TePBr [No. 156]
functional: PBE0
calculated band gap E_g: 2.0 eV

InMnAgSe3 [No. 1]
functional: HSE06 hybrid DFT
calculated band gap E_g: 1.2 eV

Ga2NAs [No. 156], (0001)-plane biaxial strain: -1%
functional: HISS
calculated band gap E_g: 0.0 eV

zinc germanium nitride (ZnGeN2) [No. 166], in the unit cell of ZnSiN2
functional: DSH
calculated band gap E_g: 3.1 eV
experiment: unstrained ZnGeN2 (Pna21): band gap 3.2 eV

CuMgP [No. 186]
functional: HSE06 hybrid DFT
calculated band gap E_g: 1.0 eV

CuNb2 [No. 11]
functional: r2SCAN meta-GGA
calculated band gap E_g: 0.0 eV

TiZr2HfN2 [No. 38]
functional: r2SCAN meta-GGA
calculated band gap E_g: 0.0 eV

MoTeSe [No. 8]
functional: rev-vdW-DF2
calculated band gap E_g: 0.8 eV

Si3C [No. 115], (001)-plane biaxial strain: -0.8%
functional: GFN1-xTB (tight binding)
calculated band gap E_g: 0.0 eV

titanium orthosilicate (TiSiO4) [No. 216], (001)-plane biaxial strain: +1.5%
functional: WC
calculated band gap E_g: 4.0 eV

CdI2-type hafnium ditelluride
functional: rVV10
calculated band gap E_g: 0.0 eV

ferrous oxide (FeO) [No. 36], in the unit cell of CoO
functional: HSE06 hybrid DFT
remark: doubtful
calculated band gap E_g: 1.1 eV